Computed values

crystal  space group  system  theory  remark  result
amorphous SiO₂ with a surface OH density of 4.1 nm⁻²  -  band of the bend of OH bonded to Si (mixed with the motion of the slab's own bonds; the 3rd highest in wavenumber of 3 such; one mode per cell) at the reacting site before the step O-H* + SiMe3(NEt2) → O-SiMe2(NEt2)* + CH4, 1.5 nm² supercell  PBEsol  such values missed their lab check in r2SCAN+rVV10; one small patch, and a learned potential made the glass; less sure, as it couples to atoms that were held  harmonic wavenumber 814 cm-1
F-43m AlAs with [Cd_Al] = 1.4×10²¹ cm⁻³ (6.25% of Al sites)  -  neutral dopants in a periodic supercell, undoped r2SCAN lattice parameters, without SOC  TASK on r2SCAN geometries  not checked against measurements; the mass is rough, as the band is strongly mixed  band velocity relative to the undoped band's (corrected for the array's band folding, at the Fermi surface) 0.96
rhodium aluminide  #221  vacancy-mediated Cd diffusion, substituting for Al, as a complex with a vacant Al site  RPBE on r2SCAN geometries  the same calculation in r2SCAN missed its lab check  activation energy of diffusion at a fixed vacancy concentration 1.96 eV
Pd atom dissolved interstitially in amorphous Ta₄₀W₃₅Si₂₅  -  relaxed from the largest voids, site-averaged  PBEsol on r2SCAN geometries  not checked against measurements; a learned potential made the glass; the glass settled further at some sites  solution energy (against bulk Pd) 0.03 eV